Simulation summary

Q: What does RPBE on rescaled r²SCAN geometries give for a freestanding 0.67 nm thick membrane with (0001) surface orientation, made of Re (space group #194) (3-layer slab) (remark: not checked against measurements)?
A: The energy per atom relative to the bulk crystal at 0 K is 0.744 eV atom⁻¹ and the (E − E$_{bulk}$)/A at 0 K (A the nominal surface area) is 2.67 J/m2.